three-step thermal ALD of MoSi2 with MoF6, Si2Cl6 and H2 pulses, in that order, on Si-terminated tetragonal MoSi2(112), doses: 10 Pa for 2 s then 100 Pa for 10 s then 100 Pa for 10 s, with 5 s purges by a mean-field microkinetic model on optB88-vdW//rev-vdW-DF2 (worse than guessing on published processes) (remark: this model missed its lab check; saturation is unsure, as dense layers rebuild the surface; no growth of MoSi2, with solid MoF3 favoured; that may be false, as this functional puts deposition too far uphill) -> net Mo growth per cycle (300 °C) 0.00 atoms/nm², net Si growth per cycle (300 °C) -0.085 atoms/nm²